According to r²SCAN, an In atom (neighbours O at 2.00, 2.08, 2.23, 2.24 and 2.25 Å; nearest metal Zn at 3.13 Å; 2.74 Å from the defect) at interstitial H (charge 0; as H on metal; nearest metals Zn at 1.7 Å, Zn at 1.9 Å, In at 2.7 Å, Ga at 3.1 Å and In at 3.3 Å) in amorphous oxide with a metal composition of In:Ga:Zn = 3:1:2 (remark: a learned potential made the glass; the structure isn't a minimum in HSE06; this method's Ga and In couplings were 30 to 70% too small in two measured radicals; the isotropic part lacks core polarization; this form is never the stable one in HSE06) has an a_iso(¹¹⁵In) of -42.7 MHz, a smallest-magnitude eigenvalue of the In-115 hyperfine matrix of -41.4 MHz, a middle eigenvalue of the In-115 hyperfine matrix (ordered by magnitude) of -42.3 MHz and a ¹¹⁵In hyperfine coupling tensor principal component (largest in magnitude) of -44.5 MHz. At the ωB97X-D3(BJ) level, the addition MoO₂Br₂(g) + HCHO(g) → Mo(HCOO)(OH)Br₂(g) shows a H···C distance for the cleaved bond in the product of 3.49 Å, a Mayer bond index for the cleaved H-C bond in the product of 0.00, a product H-O bond length (bond formed by the reaction) of 0.97 Å, a H-O Mayer BO (bond formed, product) of 0.94, a product C-O bond length (bond formed by the reaction) of 1.24 Å and a C-O Mayer BO (bond formed, product) of 1.52. According to B2GP-PLYP-D3(BJ)//ωB97X-D3(BJ), gaseous Ag(PF3) (name: (trifluorophosphine)silver) (remark: not checked against measurements) has a vertical ionization potential of 7.05 eV, an adiabatic ionization potential of 6.46 eV, a VEA of 1.17 eV, an adiabatic electron affinity of 1.48 eV and an anion VDE of 1.61 eV. At the r2SCAN ΔSCF level, an O atom (neighbours In at 2.05 Å (which has 5 O), In at 2.08 Å (5 O), Zn at 2.14 Å (5 O)) in amorphous phase of InGaZnO₄ (270 K/ps quench) (defect-free, quenched sample 4) (remark: not checked against measurements; a learned potential made the glass) shows an O 1s core-level binding energy shift relative to the O average in the defect-free film of -0.77 eV.